Calculated properties

compound & space group & theory & modulus of rigidity [GPa] & elastic modulus (E) [GPa] & Poisson's ratio σ & ρ [g cm⁻³] & bulk modulus of elasticity [GPa] & universal anisotropy index (5G_V/G$_R$ + K$_V$/K$_R$ − 6) & expt. \\
\hline
LuCr$_4$Al$_8$ intermetallic & #139 & r2SCAN & 86.0 & 200 & 0.16 & 4.79 & 98.3 & 0.07 & - \\
ZrCoPdIn intermetallic & #216 & r2SCAN & 61.9 & 162 & 0.31 & 9.10 & 144 & 1.0 & - \\
NaSmS$_2$ (sodium samarium sulfide) & #166 & r2SCAN & 30.9 & 76.0 & 0.23 & 4.16 & 45.1 & 0.42 & - \\
K2SnBr6 & P21/c & r2SCAN+rVV10 & 5.9 & 15.7 & 0.33 & 3.90 & 15.3 & 1.1 & K2SnBr6 (phase not stated): density 3.78 g/cm³, bulk modulus 12.5 GPa \\
CrTaS$_4$ (chromium tantalum sulfide) & #10 & r2SCAN+rVV10 & 22.4 & 56.2 & 0.25 & 5.03 & 31.1 & 9.3 & - \\
MgV$_2$O$_2$F$_8$ & #12 & r2SCAN+rVV10 & 9.2 & 24.7 & 0.34 & 2.87 & 21.8 & 8.1 & - \\
Fe$_9$Ge (iron germanide) & #12 & r2SCAN & 81.8 & 212 & 0.30 & 8.09 & 174 & 1.4 & Fe0.9Ge0.1 (α solid solution, Im-3m): density 7.97 g/cm³ (heat treated at 1000 C) \\
Al2WO6 & P-31m & r2SCAN & 185 & 452 & 0.22 & 6.62 & 270 & 0.27 & - \\